DFT results

| compound | system | functional | remark | net Bader charge of the adsorbate [e] | ΔWF on adsorption [eV] | ω_max of the adsorbate (harmonic) [cm-1] |
|---|---|---|---|---|---|---|
| O adatom on Si-terminated IrSi(011) (b < a < c setting) with 2.5 OH nm⁻² preadsorbed | 1.57 nm² cell | rev-vdW-DF2 | - | -1.29 | 0.31 | 702 |
| Ni(CO)4* on N(CH3)2-precovered Ni-terminated δ-Ni2Si(100) (cell axes ordered b < a < c, 2.9 N(CH3)2 per nm²) | 1.05 nm² cell | rev-vdW-DF2 | the layer rearranges into a higher form than its reference, and a lower one may exist; an adsorbed state may be short-lived; it may split as it lands | -0.86 | 0.83 | 2031 |